At the HSE06 level, the O–N complex (O_i–N_Si) in Si-I (charge 0, spin 1/2, about C1 symmetry, nucleus: Si with 4 Si at 2.35 to 2.36 Å, 3.72 Å from the atom with the most spin) (remark: the isotropic part lacks core polarization) shows a smallest-magnitude principal value of the ²⁹Si hyperfine tensor of -29.4 MHz, a ²⁹Si hyperfine parameter A2 (principal values ordered by magnitude) of -30.8 MHz and a largest-magnitude principal component of A(²⁹Si) of -42.2 MHz.